DFT results

crystal	symmetry	functional	remark	Ti3RhCo2–Ti3RhMn2 mixing energy (P4/mmm endmembers as reference) [meV/atom]
Ti3RhMnCo	I4/mmm	LDA	doubtful: it includes the strain energy of another functional's geometry	-16.73